{"compound": "Ba6SrCa5", "space_group": "Cmmm", "method": "DFT-r2SCAN", "E_f [eV atom⁻¹]": 0.01}
{"compound": "Rb2MgPaSe4", "space_group": "P2/m", "method": "r2SCAN+rVV10", "E_f [eV atom⁻¹]": -1.57}
{"compound": "HfTi2B4", "space_group": "Immm, #71", "method": "DFT-r2SCAN", "E_f [eV atom⁻¹]": -0.96}
{"compound": "Y2Fe15Co2", "space_group": "R-3m", "method": "DFT-r2SCAN", "E_f [eV atom⁻¹]": 0.00}
{"compound": "Na2PbMnBr6", "space_group": "R3", "method": "r2SCAN+U+rVV10", "E_f [eV atom⁻¹]": -1.38}
{"compound": "SrCo2GeP", "space_group": "I4mm, #107", "method": "DFT-r2SCAN", "E_f [eV atom⁻¹]": -0.59}
{"compound": "Zn(VO)2(PO4)2", "space_group": "Fdd2", "method": "r2SCAN+U", "E_f [eV atom⁻¹]": -2.35}
{"compound": "MgAu4Zn2", "space_group": "I4/mmm, #139", "method": "DFT-r2SCAN", "E_f [eV atom⁻¹]": -0.27}